First-principles data

Formula  Symmetry  Case  Method  Result
P$_2$Se$_3$  P2$_1$/c, monoclinic  uniaxially strained by -1.2% along [100]  PBE+D3(BJ)  energy relative to the unstrained cell 0.957 meV/atom; uniaxial stress, positive in tension -0.855 GPa
graphite (C)  P6$_3$/mmc, hexagonal  -1.6% (0001) biaxial strain  GFN1-xTB (tight binding)  energy relative to the unstrained cell 21.55 meV/atom; mean in-plane stress, positive in tension -26.14 GPa